| crystal | symmetry | case | functional | remark | base-10 logarithm of the number of vacancies per host atom needed to bind half of the helium atoms at 100 °C | base-10 logarithm of the number of vacancies per host atom needed to bind half of the helium atoms at 400 °C | base-10 logarithm of the number of vacancies per host atom needed to bind half of the helium atoms at 800 °C |
|---|---|---|---|---|---|---|---|
| cubic tungsten | Pm-3n, no. 223 | one helium atom captured by a single vacancy, energetically preferred site on the W sublattice | r2SCAN | not checked against measurements | -52.8 | -28.8 | -17.7 |
| tetragonal dititanium nitride | P42/mnm, no. 136 | V_Ti–He complex | RPBE on rescaled r2SCAN geometries | not checked against measurements | -25.3 | -13.9 | -8.6 |
| cubic AlOs | Pm-3m, no. 221 | V_Os–He complex | r2SCAN+rVV10 on rescaled r2SCAN geometries | not checked against measurements | -46.7 | -25.8 | -16.2 |
| hexagonal palladium silicide | P-62m, no. 189 | V_Si–He complex, energetically preferred site on the Si sublattice | r2SCAN+rVV10 on rescaled r2SCAN geometries | not checked against measurements | -16.1 | -9.3 | -6.2 |
| orthorhombic rhodium silicide | Pnma, no. 62 | V_Rh–He complex | RPBE on rescaled r2SCAN geometries | not checked against measurements | -29.9 | -16.8 | -10.8 |
| hexagonal AlTi2C | P63/mmc, no. 194 | V_Ti–He complex | RPBE on rescaled r2SCAN geometries | not checked against measurements; the lone vacancy reconstructs, with one Al atom moved from its own site to a site of Ti | -24.8 | -14.0 | -9.0 |